Computed values

gold iridium telluride AuIr2Te4 (Fd-3m) by r2SCAN+rVV10 -> permittivity at 633 nm (ε1) 9.7, permittivity at 633 nm (ε2) 17
intermetallic HfCu2 (I4/mmm) by r2SCAN meta-GGA -> permittivity at 633 nm (ε1) 6.0, permittivity at 633 nm (ε2) 24
intermetallic CaCuSn2 (P2_1/m) by r2SCAN meta-GGA -> permittivity at 633 nm (ε1) 2.6, permittivity at 633 nm (ε2) 18
CaLaGa (Cmcm) by r2SCAN meta-GGA -> permittivity at 633 nm (ε1) -1.7, permittivity at 633 nm (ε2) 16
intermetallic YAu2Zn4 (Cmmm) by r2SCAN meta-GGA -> permittivity at 633 nm (ε1) -6.5, permittivity at 633 nm (ε2) 16
TiCo4Ge6 (I-42m) by r2SCAN meta-GGA -> permittivity at 633 nm (ε1) 9.9, permittivity at 633 nm (ε2) 21
Rh5Ir (P4/mmm) by r2SCAN meta-GGA -> permittivity at 633 nm (ε1) -38, permittivity at 633 nm (ε2) 36
intermetallic CaPdGa4 (Cmcm) by r2SCAN meta-GGA -> permittivity at 633 nm (ε1) -12, permittivity at 633 nm (ε2) 25
LaMg5Ir2 (Immm) by r2SCAN meta-GGA -> permittivity at 633 nm (ε1) -6.6, permittivity at 633 nm (ε2) 14
ordered NiGe0.5Si0.5 (Pmn2_1) by r2SCAN meta-GGA -> permittivity at 633 nm (ε1) 5.0, permittivity at 633 nm (ε2) 23
intermetallic CuAu2Zn (I-4m2) by r2SCAN meta-GGA -> permittivity at 633 nm (ε1) -14, permittivity at 633 nm (ε2) 5.0
nickel niobium sulfide Ni2Nb9S6 (P-62m) by r2SCAN meta-GGA -> permittivity at 633 nm (ε1) 6.1, permittivity at 633 nm (ε2) 19
parkerite (Ni3Bi2S2) by r2SCAN meta-GGA -> permittivity at 633 nm (ε1) -0.72, permittivity at 633 nm (ε2) 17
intermetallic Ca3Cu2Zn2Bi4 (P-3m1) by r2SCAN+rVV10 -> permittivity at 633 nm (ε1) 30, permittivity at 633 nm (ε2) 22
intermetallic MoPt5 (Cmmm) by r2SCAN meta-GGA -> permittivity at 633 nm (ε1) -14, permittivity at 633 nm (ε2) 43
CsCl-type erbium antimonide by r2SCAN+rVV10 -> permittivity at 633 nm (ε1) 4.1, permittivity at 633 nm (ε2) 5.4